Simulation summary

compound & space group & case & method & remark & result \\
\hline
Ta3B2 & P4/mbm, No. 127 & - & LAK & not checked against measurements & product of bulk resistivity and electron mean free path for current along a, with constant mean free path 18.3 ×10⁻¹⁶ Ω m²; (ρ₀λ)_c, constant mean free path 11.8 ×10⁻¹⁶ Ω m²; ρλ averaged over directions at constant λ 15.4 ×10⁻¹⁶ Ω m² \\
SrGaSn & P63/mmc, No. 194 & r²SCAN geometry & HSE06 & - & product of bulk resistivity and electron mean free path for current along a, with constant mean free path 103 ×10⁻¹⁶ Ω m²; (ρ₀λ)_c, constant mean free path 50.2 ×10⁻¹⁶ Ω m²; ρλ product (constant mean free path, from the direction-averaged conductivity) 76.1 ×10⁻¹⁶ Ω m² \\
Ni2In3 & P-3m1, No. 164 & - & HSE06 & not checked against measurements & product of bulk resistivity and electron mean free path for current along a, with constant mean free path 12.2 ×10⁻¹⁶ Ω m²; (ρ₀λ)_c, constant mean free path 17.7 ×10⁻¹⁶ Ω m²; ρλ averaged over directions at constant λ 13.6 ×10⁻¹⁶ Ω m² \\
HfCoP & Pnma, No. 62 & structure optimized with r2SCAN, axes chosen so that c > a > b & LAK & its Fermi surface is small, so slight doping could change this greatly & product of bulk resistivity and electron mean free path for current along a, with constant mean free path 217 ×10⁻¹⁶ Ω m²; (ρ₀λ)_b, constant mean free path 108 ×10⁻¹⁶ Ω m²; (ρ₀λ)_c, constant mean free path 172 ×10⁻¹⁶ Ω m²; ρλ product (constant mean free path, from the direction-averaged conductivity) 153 ×10⁻¹⁶ Ω m² \\
rocksalt LuS & Fm-3m, No. 225 & r²SCAN geometry & r²SCAN+SOC & - & ρ₀λ product (constant mean free path approximation) 9.50 ×10⁻¹⁶ Ω m² \\
parkerite-type Rh3Bi2S2 & - & DFT structure at the r2SCAN level, a axis longest and c shortest & r2SCAN & - & ρλ product (constant mean free path, from the direction-averaged conductivity) 34.2 ×10⁻¹⁶ Ω m² \\
ZrNiH & Cmcm & r2SCAN structure, axes a < c < b & HSE06 & - & product of bulk resistivity and electron mean free path for current along a, with constant mean free path 7.30 ×10⁻¹⁶ Ω m²; (ρ₀λ)_b, constant mean free path 31.9 ×10⁻¹⁶ Ω m²; (ρ₀λ)_c, constant mean free path 9.01 ×10⁻¹⁶ Ω m²; ρλ product (constant mean free path, from the direction-averaged conductivity) 10.7 ×10⁻¹⁶ Ω m² \\
SrIn & Fdd2 & r2SCAN structure, axes c < a < b & r²SCAN+SOC & its Fermi surface is small, so slight doping could change this greatly & product of bulk resistivity and electron mean free path for current along a, with constant mean free path 101 ×10⁻¹⁶ Ω m²; (ρ₀λ)_b, constant mean free path 177 ×10⁻¹⁶ Ω m²; (ρ₀λ)_c, constant mean free path 244 ×10⁻¹⁶ Ω m²; ρλ product (constant mean free path, from the direction-averaged conductivity) 153 ×10⁻¹⁶ Ω m² \\
Nb5Pd4P4 & I4/m & r2SCAN structure & r²SCAN+SOC & - & product of bulk resistivity and electron mean free path for current along a, with constant mean free path 24.4 ×10⁻¹⁶ Ω m²; (ρ₀λ)_c, constant mean free path 22.7 ×10⁻¹⁶ Ω m²; ρλ product (constant mean free path, from the direction-averaged conductivity) 23.8 ×10⁻¹⁶ Ω m² \\
SrAlGe & P-6m2, No. 187 & r²SCAN geometry & PBEsol & the lattice has imaginary phonons at 295 K in one or more functionals & product of bulk resistivity and electron mean free path for current along a, with constant mean free path 16.7 ×10⁻¹⁶ Ω m²; (ρ₀λ)_c, constant mean free path 23.9 ×10⁻¹⁶ Ω m²; ρλ product (constant mean free path, from the direction-averaged conductivity) 18.6 ×10⁻¹⁶ Ω m² \\
NbNiP & Pnma, No. 62 & structure optimized with r2SCAN, axes chosen so that c > a > b & r2SCAN & - & product of bulk resistivity and electron mean free path for current along a, with constant mean free path 41.9 ×10⁻¹⁶ Ω m²; (ρ₀λ)_b, constant mean free path 44.1 ×10⁻¹⁶ Ω m²; (ρ₀λ)_c, constant mean free path 37.6 ×10⁻¹⁶ Ω m²; ρλ product (constant mean free path, from the direction-averaged conductivity) 41.0 ×10⁻¹⁶ Ω m² \\
BaPdSn3 & I4mm & r2SCAN structure & HSE06 & - & product of bulk resistivity and electron mean free path for current along a, with constant mean free path 17.5 ×10⁻¹⁶ Ω m²; (ρ₀λ)_c, constant mean free path 26.2 ×10⁻¹⁶ Ω m²; ρλ product (constant mean free path, from the direction-averaged conductivity) 19.7 ×10⁻¹⁶ Ω m² \\
stage-1 LiC6 & - & - & r2SCAN & not checked against measurements & product of bulk resistivity and electron mean free path for current along a, with constant mean free path 9.38 ×10⁻¹⁶ Ω m²; (ρ₀λ)_c, constant mean free path 40.6 ×10⁻¹⁶ Ω m²; ρλ averaged over directions at constant λ 12.6 ×10⁻¹⁶ Ω m² \\
Laves phase RbBi2 & - & r²SCAN geometry & HSE06 & without dispersion, so weakly bound layers or chains may lie too far apart & ρ₀λ product (constant mean free path approximation) 14.9 ×10⁻¹⁶ Ω m² \\
YNi4B & P6/mmm, No. 191 & r²SCAN geometry & HSE06 & - & product of bulk resistivity and electron mean free path for current along a, with constant mean free path 28.7 ×10⁻¹⁶ Ω m²; (ρ₀λ)_c, constant mean free path 9.66 ×10⁻¹⁶ Ω m²; ρλ product (constant mean free path, from the direction-averaged conductivity) 17.3 ×10⁻¹⁶ Ω m² \\
C14 MoBe2 & - & r²SCAN geometry & r²SCAN+SOC & - & product of bulk resistivity and electron mean free path for current along a, with constant mean free path 19.2 ×10⁻¹⁶ Ω m²; (ρ₀λ)_c, constant mean free path 11.8 ×10⁻¹⁶ Ω m²; ρλ product (constant mean free path, from the direction-averaged conductivity) 15.9 ×10⁻¹⁶ Ω m² \\